Computed values

| formula | symmetry | system | functional | result |
|---|---|---|---|---|
| ordered In0.5Al0.5As | P3m1, trigonal | uniaxial strain ε = +3.6% along [0001] | DFT-PBEsol | a-axis length 4.119 Å; cell parameter along the c axis 28.32 Å; density 4.657 g/cc; mean nearest-neighbour distance 2.539 Å; d_min(Al–first shell) 2.505 Å; distance from Al to its farthest first-shell neighbor 2.523 Å |
| α-caesium tin bromide | - | - | GLLB-SC | m_h* (harmonic average over directions) 0.085 m_0 |
| LaY2ScO6 | P3m1, trigonal | - | MACE-MPA-0 (machine-learned potential) | E_f -3.6 eV per atom |
| ordered Sn0.5Si2Ge1.5C | Cm, monoclinic | +2% [001] uniaxial strain, lateral dimensions fixed | GFN1-xTB (tight binding) | calculated band-gap energy 0.0 eV |